Simulation summary

At the transition-state theory on HSE06-D3(BJ)//r2SCAN+rVV10 level, the reaction Cl* + SiMe3(NMe2) → NMe2* + SiMe3Cl (SiMe3(NMe2) = (dimethylamino)trimethylsilane) on alpha-cristobalite SiO2(101) with a surface Cl concentration of 4.9 atoms nm⁻² (1.63 nm² cell, gas at 10 Pa) (remark: r2SCAN+rVV10 missed its lab check on sticking probabilities) shows an Arrhenius activation energy referenced to the adsorbed state at 250 °C of 1.76 eV, a log10 of the surface reaction rate constant relative to the adsorbed state, k in s⁻¹, T = 250 °C of -7.8, a log10(k_rev/s⁻¹) at 250 °C of -9.2 and a log10 of the probability of reaction per gas-surface collision at 250 °C of -20.7. At the rev-vdW-DF2//r2SCAN+rVV10 level, the reaction O(surface) + Br2(g) → 2 Br(surface) + 1/2 O2(g) on amorphous InGaZnO4 with 6.0 oxygen atoms per nm² of its clean surface exchanged for bromine at 2 Br per O (1.16 nm² cell) (remark: not checked against measurements; a rebuilt layer, which a real surface needn't reach; one patch of a glass that a learned potential made) shows a mean energy of reaction for building up this coverage from zero of -0.60 eV.